[HISS] CrS2 in R3m: theoretical energy band gap = 1.01 eV